pseudowollastonite-type O<sub>3</sub>SiSr (uniaxial strain ε = -1.2% along [010]) was studied in DFT-LDA, where its calculated band-gap energy equals 4.63 eV.
rorisite (CaClF) (-1.2% (001) biaxial strain) was studied in DFT (PBEsol), where its calculated band-gap energy equals 5.50 eV.